TPSS predicts that a neutral O vacancy in alpha-quartz SiO2 (27-atom simulation cell, O-rich chemical potentials) (remark: doubtful: it includes the strain energy of another functional's geometry) has a ΔEf of 5.24 eV.

HSE06 gives the (11-20) surface plane of rhombohedral SnSi3 (R3m, rhombohedral) (6.1 Å slab, dangling bonds saturated with H) an E_vac − E_CBM of 3.13 eV.